{"compound": "BaAs2O6", "space_group": "P-31m", "method": "r2SCAN meta-GGA", "incompressibility [GPa]": 120}
{"compound": "TaLaCa2O6", "space_group": "Pc", "method": "r2SCAN meta-GGA", "incompressibility [GPa]": 140}
{"compound": "Mn2Te3", "space_group": "P21/m", "method": "r2SCAN meta-GGA", "incompressibility [GPa]": 37}
{"compound": "Sc2Ge5", "space_group": "Pmmn", "method": "r2SCAN meta-GGA", "incompressibility [GPa]": 86}
{"compound": "Ag6SeSF2", "space_group": "P1", "method": "r2SCAN meta-GGA", "incompressibility [GPa]": 46}
{"compound": "Al4Ir3", "space_group": "R-3m", "method": "r2SCAN meta-GGA", "incompressibility [GPa]": 201}
{"compound": "IrSc3O", "space_group": "Cmcm", "method": "r2SCAN meta-GGA", "incompressibility [GPa]": 132}
{"compound": "Cd23Th6", "space_group": "Fm-3m", "method": "r2SCAN meta-GGA", "incompressibility [GPa]": 72}
{"compound": "Nb3Sc11O24", "space_group": "P1", "method": "r2SCAN meta-GGA", "incompressibility [GPa]": 183}
{"compound": "SnNi2LaP", "space_group": "P4/nmm", "method": "r2SCAN meta-GGA", "incompressibility [GPa]": 110}
{"compound": "La4SiPSe2", "space_group": "P2/m", "method": "r²SCAN+rVV10", "incompressibility [GPa]": 70}
{"compound": "spinel zinc aluminum selenide", "method": "r2SCAN meta-GGA", "incompressibility [GPa]": 76, "observed": "ZnAl2Se4 (defect chalcopyrite, I-4): bulk modulus = 43.7 GPa (second-order Birch-Murnaghan fit, high-pressure X-ray diffraction)"}
{"compound": "Cs2CdV2O6Cl2", "space_group": "Cm", "method": "r2SCAN meta-GGA", "incompressibility [GPa]": 24}
{"compound": "NiPt2O6", "space_group": "P-31m", "method": "r²SCAN+U", "incompressibility [GPa]": 167}
{"compound": "Pd4MgLa2P3", "space_group": "P-4m2", "method": "r2SCAN meta-GGA", "incompressibility [GPa]": 114}
{"compound": "NbTi3O8", "space_group": "C2/m", "method": "r²SCAN+U", "incompressibility [GPa]": 225}
{"compound": "WCa2SrN4", "space_group": "Pmn21", "method": "r2SCAN meta-GGA", "incompressibility [GPa]": 84}
{"compound": "NiScSi", "space_group": "Pnma", "method": "r2SCAN meta-GGA", "incompressibility [GPa]": 142}
{"compound": "LiSH·H2O", "space_group": "C2/m", "method": "r²SCAN+rVV10", "incompressibility [GPa]": 23}
{"compound": "Sr2PtAu3Al4", "space_group": "P-4m2", "method": "r2SCAN meta-GGA", "incompressibility [GPa]": 86}
{"compound": "InPt2La5", "space_group": "I4/mcm", "method": "r2SCAN meta-GGA", "incompressibility [GPa]": 49}
{"compound": "RhPSe", "space_group": "Pmn21", "method": "r2SCAN meta-GGA", "incompressibility [GPa]": 154}
{"compound": "Au4Pd2Ba3", "space_group": "C2/m", "method": "r2SCAN meta-GGA", "incompressibility [GPa]": 54}
{"compound": "FeAsSe", "space_group": "P21/c", "method": "r2SCAN meta-GGA", "incompressibility [GPa]": 136}
{"compound": "MnSr5S6", "space_group": "C2/m", "method": "r²SCAN+rVV10", "incompressibility [GPa]": 57}
{"compound": "Mn2DyO5", "space_group": "Pbam", "method": "r²SCAN+U", "incompressibility [GPa]": 179}
{"compound": "Ti4GeN3", "space_group": "P63/mmc", "method": "r2SCAN meta-GGA", "incompressibility [GPa]": 225}
{"compound": "manganese antimonide (MnSb)", "space_group": "Pmma", "method": "r2SCAN meta-GGA", "incompressibility [GPa]": 44}
{"compound": "YScMg2Au4", "space_group": "R-3m", "method": "r2SCAN meta-GGA", "incompressibility [GPa]": 97}
{"compound": "GaSr2Si", "space_group": "P21/m", "method": "r2SCAN meta-GGA", "incompressibility [GPa]": 40}
{"compound": "BiSr8Sb5", "space_group": "I-4", "method": "r²SCAN+rVV10", "incompressibility [GPa]": 36}
{"compound": "MoTaCa2O6", "space_group": "C2/m", "method": "r²SCAN+U", "incompressibility [GPa]": 177}